[PBEsol] Ba2SrSn3O9 (P4/mmm), +3% biaxial strain in the (001) plane, other dimensions held: average in-plane stress (σxx + σyy)/2 (tensile > 0) = 9.317 GPa
[PBEsol] Pb4C3Ge (P-4m2, no. 115), ε_biax = -1.5% in the (001) plane: average in-plane stress (σxx + σyy)/2 (tensile > 0) = -1.372 GPa
[PBEsol] LiCuVO4 (Imma), -4.5% biaxial strain in the (010) plane, other dimensions held (remark: doubtful): average in-plane stress (σxx + σyy)/2 (tensile > 0) = -14.16 GPa
[PBE] α-Si3N4 (P31c), -2.4% biaxial strain in the (10-10) plane, other dimensions held: average in-plane stress (σxx + σyy)/2 (tensile > 0) = -14.01 GPa
[PBEsol] GeSi4C4Sn (Imm2), +3% biaxial strain in the (001) plane, other dimensions held: average in-plane stress (σxx + σyy)/2 (tensile > 0) = 9.294 GPa
[PBE] Au2Cu (P-3m1, no. 164), ε_biax = +0.75% in the (0001) plane (remark: doubtful): average in-plane stress (σxx + σyy)/2 (tensile > 0) = 1.344 GPa
[PBEsol] LiNbO3-type MnSnO3, under biaxial strain of +2% in the (0001) plane, other dimensions fixed: average in-plane stress (σxx + σyy)/2 (tensile > 0) = 7.970 GPa
[PBEsol] SrHfSb2Te2 (P4mm, no. 99), ε_biax = -1.5% in the (100) plane: average in-plane stress (σxx + σyy)/2 (tensile > 0) = -1.125 GPa